According to r2SCAN with HSE06 band edges, the point defect Si_B in orthorhombic Mg2(BO3)F (space group Pnma, orthorhombic) (defect formation energy minimized over growth conditions) has a formation energy with Fermi level at valence band top (charge +1) of -1.17 eV, a formation energy with Fermi level at valence band top (charge 0) of 2.36 eV and a formation energy with Fermi level at valence band top (charge -1) of 6.40 eV.